[DD-r2SCANH with spin-orbit coupling] Na2CdSe2 (P2/m): calculated E_g = 2.5 eV
[PBE+U] FeCrO3 (R-3): largest local moment = 3.81 Bohr magnetons, μ_0M = 0.45 T, energy by which FM order is favored over the best competing order = -137 meV per magnetic atom
[DFT (r2SCAN)] Ba2TaBN4 (I-4): net magnetization = 0.0 Bohr magnetons per atom
[HSEsol] CaGe2Cl4 (C2/m): calculated direct gap E_g^dir = 1.46 eV, calculated density = 3.11 g/cm3, formation energy ΔE_cp relative to the most competing phases = 300 meV atom⁻¹
[DFT (r2SCAN)] tetragonal perovskite PbVO3: calculated direct gap E_g^dir = 1.29 eV
[DFT (r2SCAN)] KLiS2O7 (P1): net magnetization = 0.0 Bohr magnetons per atom
[r2SCAN+U] CoO(OH) (Pmn2_1), spin-restricted: calculated density = 5.58 g/cm3 [observed: CoO(OH) (heterogenite, R-3m): density = 4.931 g/cm³ (calculated from X-ray cell)]
[hybrid DFT (HSE06)] SrHfTeO6 (P312): calculated E_g = 4.7 eV